Crystal; System; Theory; Remark; Bonded Si–N distance [Å]; Shortest Si–C bond length [Å]; Length of the longest silicon–carbon bond [Å]; Perpendicular height above the outermost heavy atom of the adsorbate-free substrate [Å]
clean AlN(101̄0); "Si atom (bonded to N and 3 C; one of 2 alike) of intact adsorbed SiMe3(NHSiMe3), adsorbate coverage of 0.59 per nm²"; r2SCAN+rVV10; at best metastable, as a reacted form is lower; 1.81; 1.86; 1.88; 3.0